First-principles data

When Rh3Sn2Bi (space group P6/mmm) is calculated with r2SCAN, the B0 is 142 GPa.